DFT results

- CsAlSeS (Ama2), +1% [001] uniaxial strain: TM calculated band gap E<sub>g</sub> 3.1 eV
- IrGaGe (F-43m), lattice parameters set to CoGaGe values: HISS (remark: without LO-TO splitting) highest optical phonon frequency at Γ 260 cm⁻¹
- SrZn<sub>2</sub>SnSi (I4mm), lattice parameters set to SrZn<sub>2</sub>GaSi values: LAK calculated band gap E<sub>g</sub> 0.0 eV
- HfZrTi<sub>2</sub>P<sub>2</sub> (I4mm): rev-vdW-DF2 (remark: doubtful: it includes the strain energy of another functional's geometry) ΔE<sub>f</sub> -1.2 eV/atom
- NbCuNi<sub>6</sub> (Cmmm): r2SCAN+SOC DOS near E<sub>F</sub> (about ±0.2 eV) 1.038 states/eV per atom
- AlSiS<sub>3</sub> (P-31m): SOGGA (remark: doubtful) electron effective mass m* 0.43 m_0
- PtPdCu<sub>6</sub> (P4/mmm), lattice parameters set to PtNiCu<sub>6</sub> values: DFT-PBEsol DOS near E<sub>F</sub> (about ±0.2 eV) 0.419 states/eV per atom
- GaAl2B2N5 (Cm), +1.8% shear strain between [001] and [010]: r2SCAN+D3(BJ)-ATM calculated band gap E<sub>g</sub> 3.6 eV
- CoFe<sub>7</sub> (Fm-3m): PET-OMat-S (machine-learned potential) isotropic shear modulus μ (Hill approximation) 77.58 GPa, polycrystalline Young's modulus (Hill) 161.8 GPa, C<sub>11</sub> 89.24 GPa, C<sub>12</sub> 43.90 GPa, C<sub>44</sub> 165.2 GPa, Poisson's ratio ν<sub>H</sub> in the Hill approximation 0.043
- Ca<sub>2</sub>Pd<sub>3</sub>Si (R-3m), +1% (11-20) biaxial strain: DFT-PBEsol atomic volume 18 Å³ per atom
- TiWAl (P6<sub>3</sub>/mmc): DFT-r2SCAN DOS near E<sub>F</sub> (about ±0.2 eV) 0.492 states/eV per atom, isotropically averaged Drude plasma energy 4.059 eV, free-carrier plasma energy in the ab plane 4.394 eV, free-carrier plasma energy in the c direction 3.289 eV, product of resistivity and electron mean free path, averaged over directions 14.55 10⁻¹⁶ Ω m², ρλ figure of merit for basal-plane transport 12.92 10⁻¹⁶ Ω m²
- titanium nitride bromide (TiNBr) (R-3m): rVV10 (remark: without LO-TO splitting) highest optical phonon frequency at Γ 592 cm⁻¹
- ZrPdIn<sub>5</sub> (P4/mmm): DFT-PBEsol ΔE<sub>f</sub> -0.3 eV/atom
- Hg<sub>2</sub>Zn<sub>3</sub>S<sub>5</sub> (R3m): PBE0 (remark: without LO-TO splitting) highest optical phonon frequency at Γ 337 cm⁻¹
- CsRb<sub>2</sub>KS<sub>2</sub> (P-4m2), +3.6% [100] uniaxial strain: DFT-r2SCAN lowest optical-branch frequency at the BZ center (negative for an imaginary mode) 44.35 cm⁻¹, direction-averaged optical dielectric constant 3.048, zero-frequency electronic refractive index (directional average) 1.746
- Ta2VSi2Ge (Cmmm): DFT-r2SCAN (remark: without LO-TO splitting) highest optical phonon frequency at Γ 424 cm⁻¹
- CN (Pnnm), -3% (010) biaxial strain: DFT-r2SCAN calculated band gap E<sub>g</sub> 4.4 eV
- KLiZrF6 (P312): r2SCAN+rVV10 (remark: doubtful) hole effective mass (harmonic mean over directions) 6.918 m_0
- zinc-blende SiGe, strained +1.2% in shear between [001] and [110]: TASK calculated band gap E<sub>g</sub> 1.0 eV [measured: Si0.5Ge0.5 (alloy, amorphous): optical gap = 1.45 eV (film, hydrogenated a-Si,Ge:H, about 50 at.% Ge, glow discharge, Tauc plot)]
- Au<sub>6</sub>P<sub>3</sub>Te<sub>2</sub>Se (Cm): DFT-PBEsol lowest optical-branch frequency at the BZ center (negative for an imaginary mode) 44.96 cm⁻¹
- AcAg<sub>2</sub>BSe<sub>4</sub> (I222): rSCAN (remark: doubtful: it includes the strain energy of another functional's geometry) ΔE<sub>f</sub> -0.8 eV/atom
- BaCaAu4Si4 (Cmmm): TM DOS near E<sub>F</sub> (about ±0.4 eV) 0.333 states/eV per atom, formation energy referenced to the I4/mmm phases of CaAu<sub>2</sub>Si<sub>2</sub> and BaAu<sub>2</sub>Si<sub>2</sub> 13.20 meV atom⁻¹
- Ca<sub>2</sub>HgZnS<sub>4</sub> (R3m): LAK calculated minimum direct band gap 1.616 eV
- NbOsSb (F-43m): DFT-PBEsol (remark: without LO-TO splitting) highest optical phonon frequency at Γ 199 cm⁻¹